Calculations on a Ga atom (bonded to 5 O at 1.80 to 2.15 Å) in amorphous phase of InGaZnO₄ (3 K/ps quench) (sample 2, generated by quenching, no defect introduced) with HSE06 on r2SCAN geometries (remark: such values missed their lab check; a learned potential made the glass) yield a ⁷¹Ga NMR quadrupolar coupling parameter C_Q of 13.9 MHz.